First-principles data

Task: estimate the r2SCAN+rVV10 result for the (101) facet of SnCdAg2Se2S2 (No. 42) (S termination above CdSn, from the bulk band edges).
Answer: ionization energy 6.91 eV

Task: estimate the HSE06 hybrid DFT result for the (010) facet of VCu3Te2Se2 (No. 35) (a half-occupied layer of Cu termination above Se, from the bulk band edges).
Answer: ionization energy 4.62 eV

Task: estimate the r2SCAN meta-GGA result for the (0001) facet of CaAg2C2O6 (No. 148) (Ag termination above CO3, from the bulk band edges).
Answer: ionization energy 5.83 eV

Q: What does r2SCAN+rVV10 give for the (001) surface of C6H4Cl3CsN2O3 (P21/m) (ending in Cl (out of HCl) over Cl, C, C, H (out of HCl) and N, from the bulk band edges)?
A: The ionization energy is 6.08 eV.

Q: What does HSE06 hybrid DFT give for the (100) facet of Cd3MgS4 (No. 215) (a half-occupied layer of Cd termination above 2 S, from the bulk band edges)?
A: The ionization energy is 6.42 eV.

Task: estimate the r2SCAN meta-GGA result for the (111) surface of elpasolite Rb2NaYF6 (Fm-3m) (ending in half a plane of Na over RbF3, from the bulk band edges).
Answer: ionization energy 6.99 eV

Task: estimate the r2SCAN+rVV10 result for the (110) facet of C8H24Cl4N2Pb (No. 36) (a half-occupied layer of H termination above H (out of 3 H), H (out of H2Cl), C, C (out of CCl), a half-occupied layer of H, H, a half-occupied layer of H, a half-occupied layer of H, C, Cl (out of CCl), C, H, HCl (out of H2Cl), 2 H (out of 3 H), a half-occupied layer of H and Pb, from the bulk band edges).
Answer: ionization energy 5.81 eV

Task: estimate the HSE06 hybrid DFT result for the (101) facet of V2YLaO8 (No. 119) (Y termination above 2 O, from the bulk band edges).
Answer: ionization energy 6.97 eV

Task: estimate the r2SCAN meta-GGA result for the (10-14) surface of LiNbF6 (R-3) (ending in half a plane of F over half a plane of F and LiNbF2, from the bulk band edges).
Answer: ionization energy 10.84 eV

Task: estimate the r2SCAN meta-GGA result for the (001) surface of Ca5Cu6O12 (P2/c) (ending in O over Ca, from the bulk band edges).
Answer: ionization energy 4.66 eV

Q: What does r2SCAN+U give for the (01-1) facet of MnBaP2O7 (No. 2) (O termination above O and Ba, from the bulk band edges)?
A: The ionization energy is 5.35 eV.

Q: What does HSE06 hybrid DFT give for the (101) facet of InCuSr2O3S (No. 129) (O termination above In, from the bulk band edges)?
A: The ionization energy is 4.11 eV.

Task: estimate the r2SCAN meta-GGA result for the (105) facet of MgCa4S5 (No. 71) (MgCa4S5 termination above MgCa4S5, from the bulk band edges).
Answer: ionization energy 5.08 eV

Task: estimate the r2SCAN+rVV10 result for the (110) surface of Al2TeSe2 (I41md) (ending in half a plane of Se over Al, from the bulk band edges).
Answer: ionization energy 5.75 eV

Q: What does r2SCAN+rVV10 give for the (10-10) facet of Ge3TeSe2 (No. 156) (a half-occupied layer of GeSe termination above GeSe, from the bulk band edges)?
A: The ionization energy is 4.72 eV.

Q: What does HSE06 hybrid DFT give for the (112) surface of MgCdSe2 (P-4m2) (ending in MgCdSe2 over MgCdSe2, from the bulk band edges)?
A: The ionization energy is 6.56 eV.